DFT results

rev-vdW-DF2 run on 2% biaxially compressed free-standing ML 2H-MoS2 containing one Nb_Mo defect (remark: a lower bound, as the guest's own compounds aren't counted; not checked against measurements) finished: E^f(q = 0) at the Mo-rich limit, Nb chemical potential set by bulk bcc Nb = -0.07 eV, E^f(q = 0) at the S-rich limit, Nb chemical potential set by bulk bcc Nb = -2.71 eV
r²SCAN on HSE06 geometries run on wurtzite AlN (P63mc, No. 186), pair made of O incorporated on the N sublattice and the N vacancy (O_N–V_N), charge +1, spin 1/2, about Cs symmetry, nucleus: O with 4 Al at 1.90 to 1.99 Å, part of the defect, 1.99 Å from the atom with the most spin (remark: in a test radical the isotropic part was over 25% off the all-electron value) finished: ¹⁷O A_iso = -107 MHz, anisotropic ¹⁷O hyperfine coupling constant b (A∥ = a + 2b) = -7.92 MHz
ωB97X-D3(BJ) run on gaseous SnF4(py)⁺, doublet, in loosely held pieces, cation of: tetrafluoro(pyridine)tin finished: Sn Hirshfeld charge = 1.00 e, lowest F Hirshfeld atomic charge = -0.25 e, highest Hirshfeld charge on any F atom = -0.22 e, Hirshfeld spin on Sn = 0.01, min. Hirshfeld spin on one F atom = 0.00, max. Hirshfeld spin on any one F atom = 0.01
r²SCAN+rVV10 run on Mo(CO)6 adsorbed on bare α-MoO3(010), coverage 0.77 per nm², intact (remark: not checked against measurements) finished: adsorption energy E_ads (negative = exothermic) = -0.47 eV
RPBE//rev-vdW-DF2 run on NO adsorbed on Al/Sc-terminated Al3Sc(111), 1.16 nm² cell (remark: not checked against measurements) finished: coverage-averaged adsorption energy at 0.9/nm², per adsorbate, negative when stable = -2.42 eV, coverage-averaged adsorption energy at 3.4/nm², per adsorbate, negative when stable = -2.46 eV
ωB97X-D3(BJ) run on the gas-phase reaction HN(CH3)2 + Si(CH3)(OSiH3)3 → CH4 + Si(OSiH3)3(N(CH3)2), second reactant: a molecular model of a methyl; surface modeled: a low-k organosilicate finished: H–N interatomic distance for the bond that reacts in the first reactant = 1.01 Å, Mayer bond index for the H-N bond that reacts in the first reactant = 0.98, length of the reacting Si–C bond in the second reactant = 1.84 Å, Si–C Mayer bond order in the second reactant (reacting bond) = 1.22, Hirshfeld stockholder charge on the Si atom where the second reactant reacts = 0.57 e
rev-vdW-DF2 run on one Al atom filling a monovacancy 4.3 Å beneath the Rh(111) surface finished: height h of Al above the top atoms of the bare surface = -4.35 Å, off-centre displacement of the aluminum atom = 0.01 Å, shortest d(Al–Rh) = 2.67 Å, q_Bader(Al) = 1.96 e, maximum displacement of the host atoms = 0.03 Å
LAK on r²SCAN geometries run on amorphous In-Ga-Zn oxide (In:Ga:Zn = 3:1:2), H atom (neighbours In at 1.84 Å (which has 4 O), In at 2.04 Å (5 O); nearest O at 2.76 and 2.77 Å) at an O vacancy holding two H (charge +2; as one H on metal and a hydroxyl; the missing O was bonded to 2 In, 1 Ga and 1 Zn; nearest metals In at 2.0 Å, In at 2.2 Å, Ga at 2.2 Å, Zn at 2.9 Å and Ga at 3.4 Å) (remark: such values missed their lab check, which had only other elements; a learned potential made the glass) finished: ²H quadrupolar coupling constant (C_Q) = 0.056 MHz, η (EFG) = 0.18
r²SCAN with semicore states run on amorphous In-Ga oxide (In:Ga = 1:5), Ga atom (bonded to 5 O at 1.88 to 2.02 Å) (the lower in coupling of 2 such), defect-free, quenched sample 2 (remark: such values missed their lab check; a learned potential made the glass; the sign means little, as η is near 1) finished: ⁷¹Ga C_Q = -18.5 MHz
scalar-relativistic PBE0 run on an isolated pair of neutral V and Hf atoms, lowest electronic state found, relative to the separate atoms (remark: not checked against measurements) finished: E_int at R = 0.7 Å = 628.9 eV, E_int at R = 0.8 Å = 358.8 eV, E_int at R = 0.9 Å = 208.1 eV
ωB97X-D3(BJ) run on gaseous OsS2, name: osmium disulfide finished: harm. freq. (mode 1/3, ascending) = 144 cm⁻¹, harm. freq. (mode 2/3, ascending) = 581 cm⁻¹, harm. freq. (mode 3/3, ascending) = 600 cm⁻¹
B3LYP-D4/C-PCM run on intermediate species in Nb–O bond rupture via HF attack on NbO(OH)2-ONbO(OH)2 (a molecular model of Nb2O5) in aqueous medium, 3 further explicit waters, etchant at 1 mol/L, a path on which the metal first binds the new group; at this point: with the bond whole and a new group other than water on the metal finished: niobium–oxygen separation along the bond to the leaving group = 2.033 Å, niobium–fluorine distance in the new bond = 1.954 Å, angle between the newly formed bond and the leaving-group bond = 154 °
PW6B95-D3(BJ)//ωB97X-D3(BJ) run on initial complex formed between PtCl2(CO) and SiH2Cl2 in the gas phase before the oxidative-addition step that yields Pt(SiH2Cl)Cl3(CO), singlet (remark: not checked against measurements) finished: ΔH(298 K) relative to separated reactants = -83.6 kJ/mol
ωB97M-V//r²SCAN+rVV10 run on CF4 adsorbed on fluorinated monoclinic HfO2(001) with 7.6 bridging F per nm², coverage 0.95 per nm², intact (remark: not checked against measurements; one of several forms of this termination; the surface is metastable, as it has a lower form) finished: adsorption energy E_ads (negative = exothermic) = -0.39 eV
transition-state theory on ωB97M(2)//PBE0-D3(BJ) run on gas-phase reaction BiH2(OMe) → BiH + MeOH (remark: not checked against measurements; the products need a change of spin) finished: log10 of the high-pressure-limit unimolecular rate constant k∞ in s⁻¹ at 200 °C = -3.5, log10 of the high-pressure-limit unimolecular rate constant k∞ in s⁻¹ at 300 °C = -0.5, log10 of the high-pressure-limit unimolecular rate constant k∞ in s⁻¹ at 400 °C = 1.6
r²SCAN+rVV10//rev-vdW-DF2 run on reaction Ni(iPr-dad)* → Ni(CH3CH(CH3)NCHCHNC(CH3)CH3)* + H* on Ni(111), iPr-dad: 1,4-diisopropyl-1,4-diazabutadiene (remark: this method puts whole depositions too far uphill) finished: ΔEr (each adsorbed species calculated separately) = -0.18 eV
r²SCAN + spin-orbit coupling run on Y2Ni2Sn (Immm, No. 71), r2SCAN structure, axes a < b < c finished: Fermi velocity averaged over the Fermi surface = 4.16 ×10⁵ m/s
TASK on r²SCAN geometries run on β-Ga2O3:F (C2/m, [F] = 6.3×10²⁰ cm⁻³, on 1.11% of O sites), periodic array of neutral dopants, site beside 3 Ga (1 of them tetrahedral), at the undoped r2SCAN lattice, site symmetry m, no spin-orbit coupling (remark: not checked against measurements; another form is close in energy, and other methods may prefer it) finished: number of free electrons per dopant atom = 1
HSE06 + transition-state theory with a kT/h prefactor run on O vacancy near the interfaces of Hf0.5Zr0.5O2 over SiO2 on Si(001), 1.7 Å into the amorphous Hf0.5Zr0.5O2 from interface 2, the first interface of SiO2 with Hf0.5Zr0.5O2, total charge +1, reaction: H in the O vacancy → the vacancy + H on a nearby anion (remark: one path at one site in one model; not checked against measurements) finished: common logarithm of the forward rate coefficient in s⁻¹, with zero-point correction, at 125 °C = -11.6, common logarithm of the forward rate coefficient in s⁻¹, with zero-point correction, at 400 °C = -1.4, decadic logarithm of the ZPVE-corrected rate constant of the reverse reaction in s⁻¹ at 125 °C = 11.0, decadic logarithm of the ZPVE-corrected rate constant of the reverse reaction in s⁻¹ at 400 °C = 12.0
scalar-relativistic Hartree-Fock run on single gas-phase pair of neutral C and As atoms, lowest electronic state found, relative to the separate atoms (remark: not checked against measurements) finished: E_int at R = 0.4 Å = 818.1 eV, E_int at R = 0.45 Å = 581.4 eV, E_int at R = 0.5 Å = 421.9 eV, E_int at R = 0.6 Å = 237.0 eV, E_int at R = 0.7 Å = 143.0 eV, E_int at R = 0.8 Å = 89.85 eV
r²SCAN+rVV10 run on Sb-doped monoclinic ZrO2 (P21/c) with Sb on 6.25% of cation sites and charge-compensating vacancies on 1.56% of O sites, stress-free, one quasi-random Zr30Sb2O63 cell finished: mass per unit volume = 5.856 g/cm^3, effective IR-active phonon frequency = 336 cm⁻¹
ωB97M-V//PBE0-D3(BJ) run on gas-phase reaction WBr6 + H2 → WHBr5 + HBr (remark: not checked against measurements) finished: reaction enthalpy change, ΔH_rxn (298 K) = 28.4 kJ/mol, Gibbs energy change on reaction at 298 K and 1 bar = 8 kJ/mol, Gibbs energy change on reaction at 500 K and 1 bar = -5 kJ/mol, Gibbs energy change on reaction at 700 K and 1 bar = -18 kJ/mol
rev-vdW-DF2 run on transition state for diffusion of H into the Al-terminated θ-CuAl2(001) surface, the most weakly bound atom of an adsorbed layer of 9.6 H atoms/nm² (7 per cell), with the others left on the surface, between its most stable site on the surface and that up to 2.15 Å deep (remark: the saddle leads to a state with another adatom moved) finished: max. host atom displacement (combined effect of all H in the cell) = 0.56 Å, elastic energy stored in the cell's host lattice by all its hydrogen atoms = 1.09 eV
transition-state theory on HSE06-D3(BJ)//r²SCAN+rVV10 with a ωB97M-V cluster correction run on amorphous SiO2 surface bearing 4.1 OH per square nanometer, etch step (*O)3SiCl + HCl(g) + H2O(g) → (*O)2SiCl2 + *OH + H2O(g) (HCl breaking the Si-O back bond, with H2O as the proton's relay), at the Si that starts bonded to O at 1.60, O at 1.62, O at 1.64 and Cl at 2.04 Å, whose 1.64 Å bond breaks, 1.45 nm² cell (remark: r2SCAN+rVV10 missed its lab check on barriers; one patch of a glass that a learned potential made; one site of one small amorphous model; the reference surface relaxed to a lower form; the surface is metastable, as it has a lower form) finished: log10 of the forward rate constant (s⁻¹) at 25 °C, starting from the adsorbed reactant = -8.7, log10 of the forward rate constant (s⁻¹) at 250 °C, starting from the adsorbed reactant = -0.1, log10 of the forward rate constant (s⁻¹) at 600 °C, starting from the adsorbed reactant = 4.5